compound; symmetry; theory; result; observed
triclinic Pb₁₅Zr₁₆VO₄₈; P1; DFT (r2SCAN); "density 7.70 g/cm3; decomposition energy ΔEd (compound minus competing phases) 73 meV/atom; atomisation energy per atom 6.15 eV per atom"; -
orthorhombic yttrium oxynitrate (YO(NO₃)); Pcca; r2SCAN+D4; "density 4.02 g/cm3; decomposition energy ΔEd (compound minus competing phases) -18 meV/atom"; -
hexagonal TaCu₂; P6₃/mmc; DFT (r2SCAN); "density 12.65 g/cm3; decomposition energy ΔEd (compound minus competing phases) 75 meV/atom; atomisation energy per atom 5.18 eV per atom; density of states at the Fermi level 0.60 per eV per atom"; -
In8Rh(PF6)7F6; P1; DFT (r2SCAN); "density 3.73 g/cm3; decomposition energy ΔEd (compound minus competing phases) 163 meV/atom; atomisation energy per atom 3.95 eV per atom"; -
rhombohedral Ba₂SrTeO₆; R3̄; r2SCAN+rVV10; "density 6.19 g/cm3; decomposition energy ΔEd (compound minus competing phases) -45 meV/atom; atomisation energy per atom 5.24 eV per atom"; -
spinel zinc ferrite; Fd3̄m; r2SCAN+rVV10; "density 5.40 g/cm3; decomposition energy ΔEd (compound minus competing phases) 31 meV/atom; atomisation energy per atom 4.95 eV per atom"; density 5.21 g/cm³ (franklinite)
orthorhombic AgAuSe; Cmcm; DFT (r2SCAN); "density 8.92 g/cm3; decomposition energy ΔEd (compound minus competing phases) 22 meV/atom; atomisation energy per atom 3.05 eV per atom"; -
monoclinic SnSe₅; C2/m; r2SCAN+rVV10; "density 5.61 g/cm3; decomposition energy ΔEd (compound minus competing phases) 102 meV/atom; atomisation energy per atom 2.95 eV per atom"; -
hexagonal Nb₃VSe₆; P6₃22; r2SCAN+rVV10; "density 6.67 g/cm3; decomposition energy ΔEd (compound minus competing phases) -27 meV/atom; atomisation energy per atom 5.26 eV per atom; density of states at the Fermi level 0.06 per eV per atom"; -
orthorhombic Nb₂BC; Cmcm; r2SCAN+rVV10; "density 7.56 g/cm3; decomposition energy ΔEd (compound minus competing phases) 34 meV/atom; atomisation energy per atom 7.64 eV per atom; density of states at the Fermi level 0.34 per eV per atom"; -
ZnAl2Se4; I-4; r2SCAN+rVV10; "density 4.35 g/cm3; decomposition energy ΔEd (compound minus competing phases) -29 meV/atom; atomisation energy per atom 3.83 eV per atom"; density 4.37 g/cm³ (direct experimental density, not x-ray)
orthorhombic Cs₂GeTe₄; Pnma; r2SCAN+rVV10; "density 5.09 g/cm3; decomposition energy ΔEd (compound minus competing phases) -11 meV/atom; atomisation energy per atom 2.96 eV per atom"; Cs2GeTe4 (orthorhombic): density 5.06 g/cm³ (single crystal, X-ray density from lattice parameters)
Cu5Al6; Immm; DFT (r2SCAN); "density 5.31 g/cm3; decomposition energy ΔEd (compound minus competing phases) 49 meV/atom; atomisation energy per atom 3.91 eV per atom; density of states at the Fermi level 0.23 per eV per atom"; -
orthorhombic CsTm₂Cu₃Se₅; Cmcm; r2SCAN+rVV10; "density 6.98 g/cm3; decomposition energy ΔEd (compound minus competing phases) 2 meV/atom"; -
tetragonal BaIn₆Sn; P4/mmm; DFT (r2SCAN); "density 6.48 g/cm3; decomposition energy ΔEd (compound minus competing phases) 28 meV/atom; atomisation energy per atom 2.76 eV per atom; density of states at the Fermi level 0.39 per eV per atom"; -
orthorhombic PbGa₂Te₄; Cccm; r2SCAN+rVV10; "density 6.40 g/cm3; decomposition energy ΔEd (compound minus competing phases) 22 meV/atom; atomisation energy per atom 3.14 eV per atom"; -